Task: estimate the GGA-PBEsol result for Hf<sub>3</sub>Zr<sub>6</sub>N(110) surface (Cmc2<sub>1</sub>) (8.3 Å thick film).
Answer: E<sub>surf</sub> 1.89 J m⁻²

Task: estimate the PET-MAD-S 1.6 (machine-learned potential) result for the (010) surface of Sr4Ca3Au2 (C2/m) (4.1 Å film).
Answer: E<sub>surf</sub> 0.49 J m⁻²

Task: estimate the HSE result for the (001) surface of YZr2Ga (Cmcm) (8.3 Å film) (remark: doubtful: it includes the strain energy of another functional's geometry).
Answer: E<sub>surf</sub> 1.41 J m⁻²

Task: estimate the PET-OMat-S (machine-learned potential) result for Zr<sub>4</sub>AsN<sub>2</sub>S(11-20) surface (P-6m2) (6.8 Å thick film).
Answer: E<sub>surf</sub> 1.57 J m⁻²

Q: What does r²SCAN give for Sr<sub>2</sub>ZnAl<sub>3</sub>(010) surface (Cm) (7.0 Å thick film)?
A: The E<sub>surf</sub> is 0.90 J m⁻².

Q: What does HSE give for cubic magnesium germanide(110) surface (6.7 Å thick film) (remark: doubtful: it includes the strain energy of another functional's geometry)?
A: The E<sub>surf</sub> is 0.90 J m⁻².

Task: estimate the SCAN+rVV10 result for TiNbAl(11-20) surface (P6<sub>3</sub>/mmc) (9.2 Å thick film).
Answer: E<sub>surf</sub> 2.46 J m⁻²

Task: estimate the r²SCAN result for Y<sub>3</sub>Ir(010) surface (Pnma) (9.2 Å thick film).
Answer: E<sub>surf</sub> 1.01 J m⁻²

Q: What does mBEEF give for the (100) surface of BaSr2CaSb2O (I4mm) (12.3 Å film) (remark: doubtful: it includes the strain energy of another functional's geometry)?
A: The E<sub>surf</sub> is 0.69 J m⁻².

Q: What does SevenNet-l3i5 (machine-learned potential) give for the (100) surface of Hf2PdSi2 (Immm) (3.8 Å film)?
A: The E<sub>surf</sub> is 1.93 J m⁻².

Q: What does SOGGA give for HfAuIn(110) surface (I4/mmm) (4.8 Å thick film) (remark: doubtful: it includes the strain energy of another functional's geometry)?
A: The E<sub>surf</sub> is 1.35 J m⁻².

Task: estimate the LDA result for CaAg<sub>2</sub>TeSe<sub>4</sub>(110) surface (Imma) (8.5 Å thick film) (remark: doubtful: it includes the strain energy of another functional's geometry).
Answer: E<sub>surf</sub> 0.42 J m⁻²